DFT results

MS0 predicts that an atomically thin sheet of PbMn2I6 (space group C2/m) (2L) has an E_vac − E_CBM of 3.56 eV.
GGA-PBEsol gives the (11-20) facet of KGeO6I (space group P312) (thickness t = 10.1 Å) an E_vac − E_CBM of 5.75 eV.
r2SCAN+SOC predicts that the (110) facet of BeZnTe2 (space group I-42d) (thickness t = 10.3 Å) has an E_vac − E_CBM of 3.32 eV.
LDA gives the (10-10) facet of Ga3Al2SbN3As3 (space group P31m) (thickness t = 15.4 Å) an E_vac − E_CBM of 4.41 eV.
HSE12 gives the (010) facet of Cd4HgSeTe4 (space group Imm2) (thickness t = 11.4 Å) an E_vac − E_CBM of 4.10 eV.
r²SCAN predicts that the (11-20) facet of LiAuH2 (space group R-3m) (thickness t = 4.7 Å) has an E_vac − E_CBM of 3.20 eV.
PBEsol+D3(BJ) predicts that a sheet of Sn3TeSeS4 (remark: doubtful) has an E_vac − E_CBM of 5.01 eV.
MS0 gives a thin (111)-oriented layer of cerium dioxide (thickness ≈ 9 Å, S substituted for the outermost O) an E_vac − E_CBM of 6.54 eV.
rSCAN predicts that a sheet of GaS2 (space group P-1) (1 layer) has an E_vac − E_CBM of 3.76 eV.
HSE03 predicts that the (11-20) facet of InAl3As2Sb2 (space group P3m1) (thickness t = 4.2 Å) has an E_vac − E_CBM of 3.60 eV.
PBEsol+D3(BJ) gives an atomically thin sheet of La2GeI2 (space group R-3m) (2L) an E_vac − E_CBM of 4.58 eV.
TASK gives a thin (11-20)-oriented layer of BeZnS2 (≈7-Å-thick layer, film plane {110} in the underlying cubic frame, outermost S exchanged for O) an E_vac − E_CBM of 1.96 eV.
GGA-PBEsol gives the (11-20) facet of GaBNP (space group P3m1) (thickness t = 9.5 Å) an E_vac − E_CBM of 3.93 eV.
HSE06 predicts that the (001) facet of ZrSi2O6 (space group C2/c) (thickness t = 5.1 Å) has an E_vac − E_CBM of 2.97 eV.
GGA-PBEsol gives the (11-20) facet of AlB3As4 (space group R3m) (thickness t = 8.7 Å) an E_vac − E_CBM of 4.69 eV.
r²SCAN gives the (100) facet of InB4Sb5 (space group Imm2) (thickness t = 7.5 Å) an E_vac − E_CBM of 4.38 eV.